DFT results

| Compound | Symmetry | Case | Method | Result |
|---|---|---|---|---|
| LaAu2GaSi(1 0 0) slab | P4/nmm | 10.8 Å film | r²SCAN | ⟨d_NN⟩ 2.655 angstrom; distance between the top and bottom atomic planes of the slab 8.978 angstrom; min. internuclear distance 2.434 angstrom |
| BaAgCrTe3(0 0 1) slab | P21/m | 9.5 Å film | PBEsol | ⟨d_NN⟩ 2.838 angstrom; distance between the top and bottom atomic planes of the slab 7.385 angstrom; min. internuclear distance 2.678 angstrom |
| PdCuZnAl(1 1 0) slab | P4mm | 6.4 Å film | r²SCAN | ⟨d_NN⟩ 2.537 angstrom; distance between the top and bottom atomic planes of the slab 4.444 angstrom; min. internuclear distance 2.498 angstrom |
| CaCoGa4(0 0 1) slab | Pmma | 6.8 Å film | r²SCAN | ⟨d_NN⟩ 2.537 angstrom; distance between the top and bottom atomic planes of the slab 5.227 angstrom; min. internuclear distance 2.308 angstrom |
| Lu2ZrO5 | - | (001) thin film, about 11 Å thick (on the ordered crystal's own axes), with La for the outermost Lu | PBEsol | ⟨d_NN⟩ 2.084 angstrom; distance between the outermost atomic planes 9.308 angstrom; minimum distance d_min from a substitution site to any atom in the rest of the slab 2.107 angstrom |
| RbBi2Br7(0 1 0) slab | P-1 | 9.1 Å film | PBEsol | ⟨d_NN⟩ 2.837 angstrom; distance between the top and bottom atomic planes of the slab 8.611 angstrom; min. internuclear distance 2.677 angstrom |
| WTiC2 | P31m | (10-10) surface, 14.8 Å film | r²SCAN | ⟨d_NN⟩ 2.025 angstrom; distance between the top and bottom atomic planes of the slab 13.76 angstrom; min. internuclear distance 1.869 angstrom |
| Pt5Ni4(0 0 1) slab | C2/m | 7.6 Å film | r²SCAN | ⟨d_NN⟩ 2.494 angstrom; distance between the top and bottom atomic planes of the slab 6.291 angstrom; min. internuclear distance 2.424 angstrom |
| V3W6Cr2 | - | (110) thin film, about 8 Å thick (on the ordered crystal's own axes), with Fe for the outermost Cr | PBEsol | ⟨d_NN⟩ 2.519 angstrom; distance between the outermost atomic planes 7.437 angstrom; minimum distance d_min from a substitution site to any atom in the rest of the slab 2.400 angstrom |
| Mg5PdAg4(1 1 0) slab | P4/mmm | 9.2 Å film | r²SCAN | ⟨d_NN⟩ 2.779 angstrom; distance between the top and bottom atomic planes of the slab 7.308 angstrom; min. internuclear distance 2.620 angstrom |
| scheelite-type CaMoO4(0 0 1) slab | I41/a | 8.5 Å film | r²SCAN | ⟨d_NN⟩ 1.877 angstrom; distance between the top and bottom atomic planes of the slab 7.548 angstrom; min. internuclear distance 1.753 angstrom |
| ordered Sc0.5In0.5N(1 0 0) slab | Pmma | 11.3 Å film | r²SCAN | ⟨d_NN⟩ 2.198 angstrom; distance between the top and bottom atomic planes of the slab 9.665 angstrom; min. internuclear distance 2.081 angstrom |
| Ni2GaP | - | (010) film, about 8 Å thick (on the ordered crystal's own axes), with Sb for the outermost P | PBEsol | ⟨d_NN⟩ 2.271 angstrom; distance between the outermost atomic planes 8.797 angstrom; minimum distance d_min from a substitution site to any atom in the rest of the slab 2.545 angstrom |
| SrI2 | R-3m | sheet, 3 layers | HSE06+D3 | ⟨d_NN⟩ 3.294 angstrom; distance between the outermost atomic planes 17.76 angstrom; mean interlayer spacing ⟨d⟩ 7.098 angstrom |
| TaGeSb(1 0 0) slab | P4/nmm | 11.1 Å film | r²SCAN | ⟨d_NN⟩ 2.719 angstrom; distance between the top and bottom atomic planes of the slab 9.429 angstrom; min. internuclear distance 2.561 angstrom |
| Mg3RhAg2 | - | (101) thin film, about 9 Å thick (on the ordered crystal's own axes), with Cd for the outermost Ag | PBEsol | ⟨d_NN⟩ 2.715 angstrom; distance between the outermost atomic planes 8.536 angstrom; minimum distance d_min from a substitution site to any atom in the rest of the slab 2.733 angstrom |
| Si4CGe3 | I-42m | (100) surface, 10.5 Å film | r²SCAN | ⟨d_NN⟩ 2.128 angstrom; distance between the top and bottom atomic planes of the slab 8.795 angstrom; min. internuclear distance 1.927 angstrom |
| TiTa6Nb2(11-20) slab | P-3m1 | 6.9 Å film | r²SCAN | ⟨d_NN⟩ 2.765 angstrom; distance between the top and bottom atomic planes of the slab 4.524 angstrom; min. internuclear distance 2.739 angstrom |
| TiNiSi-type MnCoGe(0 0 1) slab | - | 7.0 Å film | PBEsol | ⟨d_NN⟩ 2.384 angstrom; distance between the top and bottom atomic planes of the slab 5.773 angstrom; min. internuclear distance 2.280 angstrom |
| WRhNi6(1 0 0) slab | I4/mmm | 9.1 Å film | PBEsol | ⟨d_NN⟩ 2.417 angstrom; distance between the top and bottom atomic planes of the slab 7.275 angstrom; min. internuclear distance 2.361 angstrom |
| Sc5RhIn4(1 1 0) slab | P4/mmm | 8.9 Å film | r²SCAN | ⟨d_NN⟩ 2.976 angstrom; distance between the top and bottom atomic planes of the slab 6.959 angstrom; min. internuclear distance 2.572 angstrom |
| rutile SnO2(1 0 1) slab | P42/mnm | 10.7 Å film | HSE06 | ⟨d_NN⟩ 2.020 angstrom; distance between the top and bottom atomic planes of the slab 9.607 angstrom; min. internuclear distance 1.961 angstrom |
| Cu4Zn5 | I4/mmm | (110) surface, 11.2 Å film | r²SCAN | ⟨d_NN⟩ 2.536 angstrom; distance between the top and bottom atomic planes of the slab 9.498 angstrom; min. internuclear distance 2.501 angstrom |
| LaRhGe(1 1 0) slab | I41md | 12.2 Å film | r²SCAN | ⟨d_NN⟩ 2.591 angstrom; distance between the top and bottom atomic planes of the slab 10.94 angstrom; min. internuclear distance 2.410 angstrom |